Calculated properties

PET-OMAD-S (machine-learned potential) run on GeSnS2Se2, sheet, +2.4% uniaxial strain along a shortest lattice vector, other dimensions held finished: E_strained − E_unstrained = 4.280 meV/atom, uniaxial stress (tension positive) = 1.475 N/m
PBEsol run on PbSiC2 [P3m1], -3% biaxial strain in the (0001) plane finished: E_strained − E_unstrained = 30.04 meV/atom, half-trace of the in-plane stress tensor (compression negative) = -12.04 GPa
CHGNet 0.3.0 (machine-learned potential) run on Nb3AlC2 [P63/mmc], -2% biaxial strain in the (0001) plane finished: E_strained − E_unstrained = 5.922 meV/atom, half-trace of the in-plane stress tensor (compression negative) = -3.810 GPa
PBEsol run on W2MoS4Se2, 2D sheet, isotropic in-plane strain of -3% finished: E_strained − E_unstrained = 30.49 meV/atom, mean normal membrane stress (tension positive) = -5.768 N/m
GFN1-xTB (tight binding) run on CoNiSi4 [R-3m, no. 166], (10-10) biaxial strain, ε = +0.5% finished: E_strained − E_unstrained = 0.372 meV/atom, half-trace of the in-plane stress tensor (compression negative) = 0.745 GPa
r2SCAN run on InN [F-43m, no. 216], (111) biaxial strain, ε = +2% finished: E_strained − E_unstrained = 10.20 meV/atom, half-trace of the in-plane stress tensor (compression negative) = 5.296 GPa
GFN1-xTB (tight binding) run on hexagonal BN, (0001) biaxial strain, ε = +0.75% finished: E_strained − E_unstrained = 3.415 meV/atom, half-trace of the in-plane stress tensor (compression negative) = 7.806 GPa
MEAM (force field) run on Mn2FeCo [P4/mmm], -1% uniaxial strain along [001] finished: E_strained − E_unstrained = 0.394 meV/atom, uniaxial stress (+ tensile, − compressive) = -1.098 GPa
PET-OMat-S (machine-learned potential) run on ordered VTa0.5Nb0.5O4 [Imm2, no. 44], uniaxial strain ∥ [010]: -1.6% finished: E_strained − E_unstrained = 3.573 meV/atom, uniaxial stress (+ tensile, − compressive) = -6.145 GPa
MACE-MPA-0 (machine-learned potential) run on ordered Hf0.5Ti0.5O2 [P2_12_12, no. 18], +3% [100]/[010] shear strain finished: E_strained − E_unstrained = 3.355 meV/atom, tangential stress = 3.114 GPa
PET-MAD-S 1.6 (machine-learned potential) run on ordered Hf0.5Ti0.5NiSn [Pmn2_1, no. 31], (100) biaxial strain, ε = +4.5% finished: E_strained − E_unstrained = 46.68 meV/atom, half-trace of the in-plane stress tensor (compression negative) = 8.681 GPa
PET-MAD-S 1.6 (machine-learned potential) run on rhombohedral KNbO3, uniaxial strain ∥ [0001]: +2% finished: E_strained − E_unstrained = 3.024 meV/atom, uniaxial stress (+ tensile, − compressive) = 3.633 GPa
PBEsol run on wurtzite InAs, (0001) biaxial strain, ε = -1% finished: E_strained − E_unstrained = 2.334 meV/atom, half-trace of the in-plane stress tensor (compression negative) = -1.219 GPa
PET-OMat-S (machine-learned potential) run on TiVO4 [Pc, no. 7], (010) biaxial strain, ε = -3% finished: E_strained − E_unstrained = 17.37 meV/atom, half-trace of the in-plane stress tensor (compression negative) = -8.472 GPa
MEAM (force field) run on Pd2Co3 [R-3m, no. 166], (001) biaxial strain, ε = +0.8% finished: E_strained − E_unstrained = 1.632 meV/atom, half-trace of the in-plane stress tensor (compression negative) = 2.474 GPa
PET-OMAD-S (machine-learned potential) run on Ga2Al4As3Sb3 [Cm, no. 8], +1.5% biaxial strain parallel to (100), zero out-of-plane strain finished: E_strained − E_unstrained = 4.406 meV/atom, half-trace of the in-plane stress tensor (compression negative) = 1.777 GPa
PBE run on PbFI, 2D sheet, isotropic in-plane strain of -0.75% finished: E_strained − E_unstrained = 0.830 meV/atom, mean normal membrane stress (tension positive) = -0.443 N/m
SevenNet-0 (machine-learned potential) run on RhPtO4 [Pmmm, no. 47], (001) biaxial strain, ε = -2.4% finished: E_strained − E_unstrained = 22.53 meV/atom, half-trace of the in-plane stress tensor (compression negative) = -13.90 GPa
PET-OMat-S (machine-learned potential) run on cubic Cs3Sb, uniaxial strain ∥ [110]: -1% finished: E_strained − E_unstrained = -0.093 meV/atom, uniaxial stress (+ tensile, − compressive) = 0.023 GPa
BLYP run on SrZrN2 [R-3m], -0.8% biaxial strain in the (0001) plane finished: E_strained − E_unstrained = 2.099 meV/atom, half-trace of the in-plane stress tensor (compression negative) = -2.775 GPa
Stillinger-Weber (force field) run on CdHgSSe [R3m], -4.5% biaxial strain in the (0001) plane finished: E_strained − E_unstrained = 40.80 meV/atom, half-trace of the in-plane stress tensor (compression negative) = -5.668 GPa
PBEsol run on ordered In0.5Ga0.5Se0.5Te0.5 [Ima2, no. 46], (001) biaxial strain, ε = -2.4% finished: E_strained − E_unstrained = 6.359 meV/atom, half-trace of the in-plane stress tensor (compression negative) = -1.585 GPa
SevenNet-0 (machine-learned potential) run on ordered Sn0.1Si0.4Ge0.5 [Cm, no. 8], -3% uniaxial deformation along [001], cell otherwise fixed finished: E_strained − E_unstrained = 7.055 meV/atom, uniaxial stress (+ tensile, − compressive) = -3.369 GPa
PBEsol run on monoclinic YNbO4, uniaxial strain ∥ [100]: -2.4% finished: E_strained − E_unstrained = 3.968 meV/atom, uniaxial stress (+ tensile, − compressive) = -4.495 GPa
PBEsol run on CsLaNb2O7 [P4/mmm], +2.25% uniaxial strain along [001] finished: E_strained − E_unstrained = 1.586 meV/atom, uniaxial stress (+ tensile, − compressive) = 1.604 GPa
PBE run on 4H-Cu [P63/mmc], +1% uniaxial strain along [11-20] (remark: doubtful: it includes the strain energy of another functional's geometry) finished: E_strained − E_unstrained = -2.839 meV/atom
PBEsol run on ordered Ge0.7Si0.3 [R3m, no. 160], uniaxial strain ∥ [11-20]: -3% finished: E_strained − E_unstrained = 8.887 meV/atom, uniaxial stress (+ tensile, − compressive) = -4.337 GPa
LDA run on MgZnF4 [Cmmm], -0.75% biaxial strain in the (001) plane finished: E_strained − E_unstrained = 0.885 meV/atom
Tersoff (force field) run on ordered Si0.375Ge0.625 [Pmm2, no. 25], (100) biaxial strain, ε = +1.5% finished: E_strained − E_unstrained = 5.526 meV/atom, half-trace of the in-plane stress tensor (compression negative) = 2.667 GPa
rigid-ion Morse (force field) run on ordered Mg0.5Zn0.5SiO3 [C2/c, no. 15], +0.75% [100]/[010] shear strain finished: E_strained − E_unstrained = 0.092 meV/atom, tangential stress = 0.364 GPa
PBEsol run on AuIn2Sn2Sb [R3m], +2.4% biaxial strain in the (0001) plane (remark: doubtful) finished: E_strained − E_unstrained = 4.600 meV/atom
PBE run on RbF [Fm-3m], +2% uniaxial strain along [110], other dimensions held finished: E_strained − E_unstrained = 1.427 meV/atom, uniaxial stress (+ tensile, − compressive) = 0.944 GPa